DFT results

When CaMn₂SnBi (P3m1, trigonal) is calculated with r2SCAN meta-GGA, the mass per unit volume is 5.84 g cm⁻³, the energy above the lowest-energy combination of other phases is 133 meV/atom, the cohesive energy is 3.10 eV per atom and the electronic DOS g(EF) is 0.38 per eV per atom.

We ran r2SCAN+rVV10 on BaHfTe₃ (Pnma, orthorhombic) and found that its mass per unit volume is 6.98 g cm⁻³, its energy above the lowest-energy combination of other phases is -2 meV/atom and its cohesive energy is 4.72 eV per atom.

When CsLuS₂ (R-3m, rhombohedral) is calculated with DFT (PBE), the mass per unit volume is 5.47 g cm⁻³, the energy above the lowest-energy combination of other phases is -105 meV/atom and the cohesive energy is 4.55 eV per atom.

When AsPH4Cl2 (Cm) is calculated with r2SCAN+D4, the mass per unit volume is 2.06 g cm⁻³ and the energy above the lowest-energy combination of other phases is 80 meV/atom.

We ran r2SCAN meta-GGA on BaZnS₂ (I-42d, tetragonal) and found that its mass per unit volume is 4.45 g cm⁻³, its energy above the lowest-energy combination of other phases is 105 meV/atom and its cohesive energy is 3.97 eV per atom.

When Cs3Al2F9 (R3m) is calculated with DFT-LDA, the mass per unit volume is 4.48 g cm⁻³.

We ran r2SCAN+U on KLi₂MnF₆ (P-1, triclinic) and found that its mass per unit volume is 2.81 g cm⁻³ and its energy above the lowest-energy combination of other phases is 71 meV/atom.

We ran DFT (PBEsol) on CsMoCl₆ (R-3m, rhombohedral) and found that its mass per unit volume is 3.18 g cm⁻³ and its electronic DOS g(EF) is 0.99 per eV per atom.

When Rb₂RuTaO₆ (Imm2, orthorhombic) is calculated with r2SCAN+rVV10, the mass per unit volume is 6.21 g cm⁻³, the energy above the lowest-energy combination of other phases is 45 meV/atom and the cohesive energy is 5.49 eV per atom.

We ran DFT (PBE) on SmS (Fm-3m) and found that its mass per unit volume is 6.66 g cm⁻³, its energy above the lowest-energy combination of other phases is -243 meV/atom and its electronic DOS g(EF) is 0.46 per eV per atom. As measured, it has a density of 5.64 g/cm³ (pycnometry).

When Ba2LuBeO3(BO3) (R3m) is calculated with r2SCAN meta-GGA, the mass per unit volume is 6.20 g cm⁻³, the energy above the lowest-energy combination of other phases is 7 meV/atom and the cohesive energy is 6.40 eV per atom.

When K₂IrO₄ (I4/mmm, tetragonal) is calculated with r2SCAN meta-GGA, the mass per unit volume is 5.50 g cm⁻³, the energy above the lowest-energy combination of other phases is 65 meV/atom, the cohesive energy is 4.11 eV per atom and the electronic DOS g(EF) is 0.37 per eV per atom.

We ran r2SCAN meta-GGA on Sr2MnWO6 (P21/c) and found that its mass per unit volume is 6.58 g cm⁻³ and its cohesive energy is 5.97 eV per atom. Experiment gives Sr2MnWO6 (cubic, (NH4)3FeF6 type, Fm-3m) a density of 6.59 g/cm³ (calculated from lattice constant).

We ran r2SCAN meta-GGA on Li4Co5O10 (R-3m) and found that its mass per unit volume is 5.11 g cm⁻³, its energy above the lowest-energy combination of other phases is 30 meV/atom, its cohesive energy is 4.71 eV per atom and its electronic DOS g(EF) is 0.14 per eV per atom.

We ran r2SCAN+U on Rb₂Co₂O₅ (Cmc2₁, orthorhombic) and found that its mass per unit volume is 3.91 g cm⁻³.

We ran r2SCAN+U on ScNbO₄ (Pnc2, orthorhombic) and found that its mass per unit volume is 4.78 g cm⁻³ and its energy above the lowest-energy combination of other phases is 14 meV/atom.

We ran r2SCAN meta-GGA on K₂Ni₃Te₄ (Fmmm, orthorhombic) and found that its mass per unit volume is 5.02 g cm⁻³, its energy above the lowest-energy combination of other phases is 25 meV/atom and its cohesive energy is 3.27 eV per atom.

When CeVO₄ (P3₁21, trigonal) is calculated with r2SCAN meta-GGA, the mass per unit volume is 4.08 g cm⁻³, the energy above the lowest-energy combination of other phases is 73 meV/atom and the cohesive energy is 6.51 eV per atom. Experimentally, CeVO4 (I41/amd) has a density of 4.73 g/cm³ (295 K).

When CoO₂ (I4/m, tetragonal) (spin-unpolarized) is calculated with r2SCAN meta-GGA, the mass per unit volume is 4.85 g cm⁻³, the cohesive energy is 4.50 eV per atom and the electronic DOS g(EF) is 1.328 per eV per atom.

When Cs₃ScBr₄Cl₂ (C2/c, monoclinic) is calculated with DFT (PBE), the mass per unit volume is 2.95 g cm⁻³, the energy above the lowest-energy combination of other phases is 13 meV/atom and the cohesive energy is 3.39 eV per atom.

When Ca₂ZnF₆ (Ccce, orthorhombic) is calculated with r2SCAN meta-GGA, the mass per unit volume is 3.73 g cm⁻³, the energy above the lowest-energy combination of other phases is 14 meV/atom and the cohesive energy is 4.89 eV per atom.

We ran r2SCAN+rVV10 on CsNaSe (P6₃/mmc, hexagonal) and found that its mass per unit volume is 3.74 g cm⁻³, its energy above the lowest-energy combination of other phases is 76 meV/atom and its cohesive energy is 2.80 eV per atom.

When RbBa₂IO₆ (P2₁/m, monoclinic) is calculated with DFT (PBE), the mass per unit volume is 5.49 g cm⁻³, the energy above the lowest-energy combination of other phases is -29 meV/atom and the cohesive energy is 4.17 eV per atom.

When joséite-B (Bi₄Te₂S) is calculated with DFT (PBE), the mass per unit volume is 7.88 g cm⁻³, the energy above the lowest-energy combination of other phases is 7 meV/atom, the cohesive energy is 2.77 eV per atom and the electronic DOS g(EF) is 0.03 per eV per atom. Experimentally, it has a density of 8.3 g/cm³ (joseite B, natural mineral).

When ordered Na₀.₈₇₅Li₀.₁₂₅ (Fm-3m, cubic) is calculated with r2SCAN meta-GGA, the mass per unit volume is 0.98 g cm⁻³, the energy above the lowest-energy combination of other phases is 17 meV/atom, the cohesive energy is 1.12 eV per atom and the electronic DOS g(EF) is 0.46 per eV per atom.

We ran r2SCAN+U on K₂CrBr₄F (P4/mmm, tetragonal) and found that its mass per unit volume is 3.36 g cm⁻³ and its energy above the lowest-energy combination of other phases is -4 meV/atom.

We ran r2SCAN+U on Cd3Mn2O5 (R-3m) and found that its mass per unit volume is 7.16 g cm⁻³, its energy above the lowest-energy combination of other phases is 17 meV/atom and its electronic DOS g(EF) is 0.02 per eV per atom.

When RbICl₂ (Pa-3, cubic) is calculated with r2SCAN meta-GGA, the mass per unit volume is 3.25 g cm⁻³, the energy above the lowest-energy combination of other phases is -46 meV/atom and the cohesive energy is 2.42 eV per atom.

When spinel MnCr₂S₄ is calculated with r2SCAN meta-GGA, the mass per unit volume is 3.70 g cm⁻³, the energy above the lowest-energy combination of other phases is -27 meV/atom and the cohesive energy is 4.25 eV per atom.

When Mn2ScO5(OH) (Cm) is calculated with r2SCAN+rVV10, the mass per unit volume is 4.52 g cm⁻³, the energy above the lowest-energy combination of other phases is -4 meV/atom and the cohesive energy is 5.46 eV per atom.

We ran r2SCAN meta-GGA on Na2Ba2SnO5 (P4/mmm) and found that its mass per unit volume is 5.35 g cm⁻³, its energy above the lowest-energy combination of other phases is 129 meV/atom and its cohesive energy is 4.50 eV per atom.

When Nb₆C₃Te₅ (P31m, trigonal) is calculated with DFT (PBE), the mass per unit volume is 6.57 g cm⁻³, the energy above the lowest-energy combination of other phases is 41 meV/atom, the cohesive energy is 6.04 eV per atom and the electronic DOS g(EF) is 0.25 per eV per atom.